HSE06 predicts that a substitutional Ge impurity at the Zr site adjacent to a substitutional La impurity at the Zr site (Ge_Zr–La_Zr) in m-zirconia (charge 0, spin 1/2, about C1 symmetry, nucleus: O with 3 Zr at 2.13 to 2.18 Å and 1 O at 2.15 Å, with the most spin) (remark: a lower, rearranged state exists) has a p-orbital spin population in the atom's PAW sphere of 0.476 electrons.
HSE06 gives a substitutional Co impurity at the Al site (Co_Al) in α-alumina [R-3c, #167] (charge -2, spin 1, about C3 symmetry, nucleus: O with 3 Al at 1.77 to 1.87 Å and 1 Co at 2.04 Å, 2.04 Å from the atom with the most spin, mean of 3 alike) a p-orbital spin population in the atom's PAW sphere of 0.011 electrons.